Crystal & Space group & Method & Result \\
\hline
barium perrhenate & P$\bar{3}$m1 & r2SCAN+SOC & spin-splitting energy ΔE (VB) 0.00 meV; valence-band spin-splitting strength α$_v$ 0.00 eV Å; magnitude of the conduction-band spin splitting 0.00 meV; conduction band spin splitting parameter α$_c$ 0.00 eV Å \\
La$_2$PdCu$_3$Al$_4$ & P$\bar{4}$m2 & r²SCAN & Fermi-level density of states 0.70 per eV per atom \\
BaZn$_2$GeSi & I4mm & r²SCAN & average Bader volume of Ba 24.9 Å3; average Bader volume of Zn 16.7 Å3; average Bader volume of Ge 24.1 Å3; average Bader volume of Si 22.6 Å3 \\
LaMgRhSn$_2$ & P4/nmm & r²SCAN & bare conduction-electron plasma energy E$_p$ 4.05 eV; minimum unscreened plasma energy over polarizations 2.30 eV; lowest plasmon energy 12.65 eV; −ε$_1$/ε$_2$ at 633 nm 0.04; solar absorptivity of the opaque material 47 %; T$_{vis}$ of a 10 nm film 29 % \\
NiMnTe$_6$ & R$\bar{3}$ & r²SCAN & ΔH$_f$ -0.09 eV per atom \\
Sc$_4$Cu$_3$Al & P4/mmm & r²SCAN & average Bader volume of Sc 11.9 Å3; average Bader volume of Cu 22.7 Å3; average Bader volume of Al 25.9 Å3 \\
SrPt$_2$Ga & R$\bar{3}$m & r²SCAN & mean atoms-in-molecules (AIM) charge on Sr 1.37 e; mean atoms-in-molecules (AIM) charge on Pt -0.94 e; mean atoms-in-molecules (AIM) charge on Ga 0.51 e \\
Sr7Ge3N2 & Cmmm & r²SCAN & principal EFG component V$_{zz}$ at the N site 0.67 ×10²¹ V/m²; (V$_{xx}$ − V$_{yy}$)/V$_{zz}$ at the N site 0.54; N quadrupolar coupling magnitude 0.331 MHz; position of the highest-frequency peak in the nitrogen NQR spectrum 0.293 MHz \\